Computed values

- Sr₄MgTi₃O₁₀ [I4/mmm]: DFT-PBE calculated electronic band gap 0.00 eV
- YScGaN₃ [Imm2]: DFT-PBE calculated electronic band gap 0.99 eV